Calculated properties

| Formula | Case | Method | Remark | Reaction energy (from the separated reactants to the adsorbed products) [eV] |
|---|---|---|---|---|
| bare TiN(100) surface | reaction Ru(EtCp)(NC4H4) → C11H12NRu* + H* (by C-H scission, on the surface's metal atoms; Ru(EtCp)(NC4H4) = (ethylcyclopentadienyl)(pyrrolyl)ruthenium) at a full inhibitor layer of acetic acid (bound by AcOH → C2H3O2* + ½ H2; 5.6 per nm²), less one molecule per cell,, 1.78 nm² cell | rev-vdW-DF2//r2SCAN+rVV10 | not checked against measurements; other bonds change too | 0.62 |